Calculated properties

harmonic transition-state theory on rev-vdW-DF2 predicts that the reaction SiH3OC(CH3)(CHC(CH3)(O))* → SiH2OC(CH3)(CHC(CH3)(O))* + H* on Sc/Si-terminated ScSi(010) (axes c < a < b) (remark: this method missed its lab check on barriers; it probably has a faster way to split) has a log10 of the reaction probability per collision from the gas (300 °C) of 0.0.

harmonic transition-state theory on r²SCAN+rVV10//rev-vdW-DF2 gives the reaction Ru(EtCp)(dmpd)* → Ru(dmpd)* + (EtCp)* on Ru(0001) precovered with 7.5 O per nm² (1.59 nm² cell, dmpd: 2,4-dimethylpentadienyl) (remark: the same calculation in rev-vdW-DF2 missed its lab check on clean surfaces' barriers; any barrier to entering the layer is left out; DFT didn't follow the whole path; may be too fast, as any rise to the separated fragments isn't counted) a log10 of the reaction probability per collision from the gas (300 °C, if the layer doesn't block it) of -3.4.

harmonic transition-state theory on RPBE//rev-vdW-DF2 predicts that the reaction Rh(acac)(CO)2* → Rh(CH3C(O)CHC(CH2)O)(CO)2* + H* on Rh(111) precovered with 23.5 B per nm² (1.57 nm² cell, acac: acetylacetonate) (remark: the layer has a lower arrangement that the search missed; the barrier may be too high, as the path starts above the reactants' lowest state; the surface itself rearranges; the search may have missed a lower arrangement of the layer; may be too fast, as any rise to the separated fragments isn't counted) has a log10 of the reaction probability per collision from the gas (300 °C) of -17.6.

harmonic transition-state theory on r²SCAN+rVV10//rev-vdW-DF2 predicts that the elementary step MoOCl4* → MoCl4* + O* on H-covered Mo(321) with 10.8 preadsorbed H atoms per nm² (A = 1.11 nm²) (remark: the same calculation in rev-vdW-DF2 missed its lab check on clean surfaces' barriers; the barrier may be too high, as the path starts above the reactants' lowest state; the layer rearranges into a higher form than its reference, and a lower one may exist; may be too fast, as any rise to the separated fragments isn't counted; further bonds break past the saddle) has a log10 of the reaction probability per collision from the gas (300 °C, if the layer doesn't block it) of 0.0.

harmonic transition-state theory on RPBE//rev-vdW-DF2 gives the reaction SiF3I* → SiF2I* + F* on Si-terminated C49-TiSi2(021) (axes a < c < b) (remark: the path may rise further; only an estimate, as no saddle converged) a log10 of the reaction probability per collision from the gas (300 °C) of -10.4.

harmonic transition-state theory on rev-vdW-DF2 gives the reaction Ni(acac)2* → Ni(CH3C(O)CC(CH3)O)(acac)* + H* on Al/Ni-terminated NiAl(110) precovered with 1.2 acac per nm² (1.64 nm² cell, acac: acetylacetonate) (remark: this method missed its lab check on clean surfaces' barriers; any barrier to entering the layer is left out; may be too fast, as any rise to the separated fragments isn't counted) a log10 of the reaction probability per collision from the gas (300 °C, if the layer doesn't block it) of -5.1.

harmonic transition-state theory on r²SCAN+rVV10//rev-vdW-DF2 predicts that the reaction Ir(acac)3* → Ir(CH3C(O)CC(CH3)O)(acac)2* + H* on Ir(111) precovered with 3.7 NH per nm² (1.61 nm² cell, acac: acetylacetonate) (remark: the same calculation in rev-vdW-DF2 missed its lab check on clean surfaces' barriers; the layer rearranges into a higher form than its reference, and a lower one may exist; the search may have missed a lower arrangement of the layer; any barrier to entering the layer is left out; may be too fast, as any rise to the separated fragments isn't counted) has a log10 of the reaction probability per collision from the gas (300 °C, if the layer doesn't block it) of 0.0.

harmonic transition-state theory on r²SCAN+rVV10//rev-vdW-DF2 gives the reaction Ru(acac)3* → Ru(acac)2* + acac* on Al-terminated RuAl(100) precovered with 1.2 acac per nm² (1.61 nm² cell, acac: acetylacetonate) (remark: the same calculation in rev-vdW-DF2 missed its lab check on clean surfaces' barriers; the path may rise further; any barrier to entering the layer is left out; only an estimate, as no saddle converged; may be too fast, as any rise to the separated fragments isn't counted) a log10 of the reaction probability per collision from the gas (300 °C, if the layer doesn't block it) of 0.0.

harmonic transition-state theory on RPBE//rev-vdW-DF2 gives Ni(CO)4* → Ni(CO)3* + CO* on Ni/Si-terminated NiSi(111) with 2.6 Si/nm² preadsorbed (A = 1.16 nm²) (remark: only an estimate, as no saddle converged; may be too fast, as any rise to the separated fragments isn't counted) a log10 of the reaction probability per collision from the gas (300 °C) of -16.2.

harmonic transition-state theory on optB88-vdW//rev-vdW-DF2 gives the dissociation of adsorbed AlHF2 into adsorbed AlHF and F on the Al/Ir-terminated IrAl(110) surface (remark: the same calculation in rev-vdW-DF2 missed its lab check on barriers; the saddle has no imaginary mode on a rigid slab) a log10 of the reaction probability per collision from the gas (300 °C) of 0.0.

harmonic transition-state theory on RPBE//rev-vdW-DF2 gives the reaction Cu(acac)2* → Cu(acac)* + acac* on Al-terminated θ-CuAl2(001) precovered with 1.1 acac per nm² (1.83 nm² cell, acac: acetylacetonate) (remark: the barrier may be far too high, as the path may not begin at the reactant's lowest pose; the surface itself rearranges; may be too fast, as any rise to the separated fragments isn't counted) a log10 of the reaction probability per collision from the gas (300 °C, if the layer doesn't block it) of 0.0.

harmonic transition-state theory on optB88-vdW//rev-vdW-DF2 gives the reaction HCl* → Cl* + H* on Si-terminated tetragonal MoSi2(112) precovered with 3.2 CH per nm² (A = 1.24 nm²) (remark: the same calculation in rev-vdW-DF2 missed its lab check on clean surfaces' barriers; any barrier to entering the layer is left out) a log10 of the reaction probability per collision from the gas (300 °C, if the layer doesn't block it) of -0.1.

harmonic transition-state theory on optB88-vdW//rev-vdW-DF2 gives the dissociation of adsorbed AlF2I into adsorbed AlFI and F on the Al/Rh-terminated RhAl(110) surface (remark: the same calculation in rev-vdW-DF2 missed its lab check on barriers) a log10 of the reaction probability per collision from the gas (300 °C) of 0.0.

harmonic transition-state theory on r²SCAN+rVV10//rev-vdW-DF2 gives the dissociation of adsorbed AlF2I into adsorbed AlFI and F on the Al/Co-terminated CoAl(110) surface (remark: the same calculation in rev-vdW-DF2 missed its lab check on barriers; the slab's lower magnetic state isn't used) a log10 of the reaction probability per collision from the gas (300 °C) of 0.0.